Calculated properties

The Ba_Sr defect (14-fold site) in Sr5Al6 (P-6m2, No. 187) (1 in 20) was studied in HISS, where its DOS within ~0.4 eV of EF equals 0.476 states/eV per atom.
Within PET-MAD-S 1.6 (machine-learned potential), the La3RhPt2Sn3 (10-10) surface (P-62m, No. 189) (19.7 Å film) is found to have a surface formation energy of 1.10 J m⁻².
Within TASK, a slab model of the (110) surface of KNa2P (about 8 Å thick (on the ordered crystal's own axes)) is found to have an E_vac − E_VBM of 2.49 eV.
Within SCAN+rVV10, Sc2AlSi2 (P4/mbm, No. 127) is found to have a DOS within ~0.4 eV of EF of 0.342 states/eV per atom.